{"compound": "tantalum nitride", "space_group": "P6̄m2", "system": "WC prototype, fully relaxed shear in the (0001)[11̄00] slip system", "method": "r2SCAN", "separation of the tantalum–nitrogen neighbours most extended by the load when sheared to 15.9% strain [angstrom]": 2.535, "separation of the tantalum–nitrogen neighbours most extended by the load when sheared to 17.5% strain [angstrom]": 2.593, "separation of the tantalum–nitrogen neighbours most extended by the load when sheared to 19.2% strain [angstrom]": 2.654, "separation of the tantalum–nitrogen neighbours most extended by the load when sheared to 21% strain [angstrom]": 2.717}
{"compound": "H/Si(001)-(2×1) with ε∥ = −3.0%", "system": "reaction Si3H8(g) + H* → SiH3* + Si2H6(g) (exchange with a surface group; the molecule's Si atom gives one of its own H atoms to the leaving group, and takes the surface's) at a surface Si atom, 2.22 nm² slab cell", "method": "ωB97M-V//r2SCAN+rVV10", "remark": "not checked against measurements; a higher saddle may lie on the way; a lower path may exist", "activation barrier from the adsorbed state [eV]": 2.02, "relative energy of the transition state (zero = separated reactants) [eV]": 1.46, "reverse reaction barrier relative to the adsorbed product state [eV]": 2.12, "overall reaction barrier, maximum energy rise from any state to a subsequent state, including product desorption [eV]": 2.02}
{"compound": "the gas-phase dissociation BH2(NHtBu)⁺ → BH2 + NHtBu⁺ (rearranged)", "method": "ωB97M-V//ωB97X-D3(BJ)", "remark": "not checked against measurements", "dissociation energy at 0 K [eV]": 1.52}
{"compound": "(101) face of low cristobalite (SiO₂) bearing 4.9 F atoms per nm²", "system": "etch step (*O)3SiF + CHF3(g) → (*O)2SiF2 + *OCHF2 (CHF3 breaking the Si-O back bond), periodic slab with a lateral area of 1.63 nm²", "method": "rev-vdW-DF2//r2SCAN+rVV10", "remark": "not checked against measurements", "pre-reaction adsorption energy (negative = favorable) [eV]": -0.20, "reaction energy ΔE_r (product relative to isolated reactants) [eV]": 0.58, "E(product) − E(separated reactants) at the best site found [eV]": 0.48}
{"compound": "amorphous indium gallium zinc oxide with an atomic ratio of In:Ga:Zn = 1:3:2", "system": "Ga atom (bonded to 4 O; 2.14 Å from the defect) at an O vacancy (charge 0; the missing O was bonded to 3 Ga; nearest metals Ga at 1.4 Å, Ga at 1.7 Å, Ga at 2.1 Å, Ga at 3.5 Å and Ga at 3.5 Å)", "method": "r2SCAN", "remark": "such values missed their lab check; a learned potential made the glass", "⁷¹Ga C_Q [MHz]": -20.1, "asymmetry parameter of the nuclear quadrupole interaction": 0.33}
{"compound": "clean (100) surface of TiN", "system": "MoO2Cl2 adsorbed on a full inhibitor layer of HCOOH (bound by HCOOH → CHO2* + ½ H2; 5.6 per nm²), less one molecule per cell,, A = 1.78 nm², P = 10 Pa", "method": "transition-state theory on rev-vdW-DF2//r2SCAN+rVV10", "remark": "not checked against measurements; with estimated vibrations", "log10(equilibrium coverage) of the molecularly adsorbed species at 400 °C, as a fraction of sites and with reactions neglected": -3.6}
{"compound": "cubic yttria", "space_group": "Ia3̄", "system": "silver interstitial, chemical potentials referenced to the elemental phases", "method": "r2SCAN with HSE06 band edges", "remark": "a lower state may be missing; not checked against measurements", "E_form (E_F at midgap) [eV]": 3.46, "defect charge state q (E_F at midgap) [e]": 1}
{"compound": "the gas-phase reaction Ru(C2H5)Cp(CO)2 + cyclo[NHSiH2NHSiH2] → Ru(cyclo[NSiH2NHSiH2])Cp(CO)2 + C2H6", "system": "second reactant: a molecular model of a silazane ring of two Si; surface modeled: silicon nitride", "method": "r2SCAN-D4//ωB97X-D3(BJ)", "remark": "not checked against measurements; a structure keeps a stray imaginary mode", "activation enthalpy at 298 K relative to the separated reactants on the singlet surface [kJ mol⁻¹]": 191.2}